r2SCAN ΔSCF run on a-In–Ga–Zn–O with cation ratio In:Ga:Zn = 2:1:2, Zn atom (neighbours O at 1.94, 1.97, 1.98 and 2.00 Å; nearest metal Ga at 3.00 Å; 2.6 Å from the defect) at interstitial H (charge +1; as a hydroxyl; nearest metals Ga at 2.5 Å, Ga at 2.5 Å, Zn at 2.6 Å, In at 2.7 Å and In at 2.7 Å) (remark: not checked against measurements; a learned potential made the glass; includes a lasting rearrangement of the glass; without the cell's charged background, about 0.2 eV higher per unit of positive charge) finished: Zn 2p binding energy relative to the average for zinc in the defect-free film = -0.08 eV
HSE06 ΔSCF on r2SCAN geometries run on amorphous gallium zinc oxide with an atomic Ga:Zn ratio of 1:2, Zn atom (with a share of the trapped electrons; neighbours O at 1.95, 1.96 and 2.07 Å; nearest metal Zn at 2.45 Å; 1.98 Å from the defect) at an O vacancy holding one H (charge -1; as H on metal; the missing O was bonded to 1 Ga and 3 Zn; nearest metals Zn at 1.7 Å, Ga at 1.9 Å, Zn at 1.9 Å, Zn at 2.0 Å and Zn at 3.5 Å) (remark: not checked against measurements; a learned potential made the glass; it may ionize in a larger cell; metals trap two of the electrons, and in HSE06 such forms are almost never as stable as charge +1; without the cell's charged background, about 0.2 eV higher per unit of positive charge) finished: Zn 2p binding energy relative to the average for zinc in the defect-free film = -0.54 eV
r2SCAN ΔSCF run on amorphous In-Zn oxide (In:Zn = 1:5), Zn atom (neighbours O at 1.83, 1.86 and 1.95 Å; nearest metal Zn at 2.95 Å; 2.75 Å from the defect) at interstitial H (charge +1; as a hydroxyl; nearest metals Zn at 2.2 Å, Zn at 2.3 Å, Zn at 2.5 Å, Zn at 2.8 Å and Zn at 2.9 Å) (remark: not checked against measurements; a learned potential made the glass; without the cell's charged background, about 0.2 eV higher per unit of positive charge) finished: Zn 2p binding energy relative to the average for zinc in the defect-free film = 0.85 eV
LAK ΔSCF on r2SCAN geometries run on amorphous In-Ga-Zn oxide (In:Ga:Zn = 1:1:2), Zn atom (neighbours O at 1.90, 1.99, 2.04 and 2.04 Å; nearest metal Ga at 2.62 Å; 2.44 Å from the defect) at interstitial H (charge +1; as a hydroxyl; nearest metals Zn at 2.4 Å, Zn at 2.6 Å, Zn at 2.8 Å, Ga at 2.9 Å and In at 3.0 Å) (remark: not checked against measurements; a learned potential made the glass; includes a lasting rearrangement of the glass; without the cell's charged background, about 0.2 eV higher per unit of positive charge) finished: Zn 2p binding energy relative to the average for zinc in the defect-free film = 0.35 eV